First-principles data

When Ru₃Pt [Imm2, #44] ((001)-plane biaxial strain: +1.5%) is calculated with DFT (PBE), the density of electronic states g(E) within roughly 0.2 eV on either side of the Fermi level is 1.200 states/eV per atom, the average electron speed at the Fermi level is 3.622 10⁵ m/s and the half-trace of the in-plane stress tensor (compression negative) is 8.050 GPa. When zirconium monosilicide (ZrSi) [Pnma, #62] (at the lattice parameters of TiSi) is calculated with r2SCAN meta-GGA, the theoretical VBM–CBM gap is 0.00 eV. Experimentally, unstrained ZrSi (B27, Pnma) has a band gap of 0 eV (metallic, no gap).